Calculated properties

Al2Ca (Fd-3m), randomly placed Ca vacancies, 5.9 per 100 lattice sites, or 18% of the Ca sites by DFT (PBEsol) => shortest distance from Ca to the nearest Ca 3.40 Å, shortest distance from Ca to the nearest Al 3.15 Å, shortest distance from Al to the nearest Al 2.69 Å